DFT results

[r2SCAN] Ca6N3ClF2 [P-3m1]: formation enthalpy = -2.1 eV/atom
[r2SCAN+rVV10 with HSE06 band edges] Fm-3m Ag(100) on Ia-3 Y2O3(110) (remark: this method failed a lab check: a barrier's change between two metals on one substrate): electron Schottky barrier = 2.42 eV, hole Schottky barrier = 3.26 eV
[r2SCAN+rVV10] Au (111)/TiTc (111) interface: work per unit area to separate the interface into two free surfaces = 3.58 J/m², shortest interfacial contact distance = 2.62 Å, work function of the film minus that of the substrate = 1.42 eV
[r2SCAN+rVV10] Ga2Te5 (101)/RbPrSe2 (10-14) interface: work per unit area to separate the interface into two free surfaces = 0.349 J/m², shortest interfacial contact distance = 2.46 Å, interfacial dipole = 0.721 eV